Computed values

Cu2Sb-type MnAlGe (double counting: fixed, bands: r2scan, kelvin: 600) was studied in r2SCAN+DMFT at 600 K with a fixed double counting, where its sensitivity of the electrical resistivity to a factor-of-ten decrease in the assumed scattering rate equals 0.00 %, its DMFT power factor in the paramagnetic state at 600 K equals 0.4 μW/(cm K²) and its electronic thermal conductivity κe in the paramagnetic state at 600 K from DMFT equals 4.8 W m⁻¹ K⁻¹.